DFT results

At the RPA@r²SCAN level, NaLiTiTeO6 [R3] shows an enthalpy of mixing ΔH_mix from the R3 end members Na2TiTeO6 and Li2TiTeO6 of 8.868 meV atom⁻¹.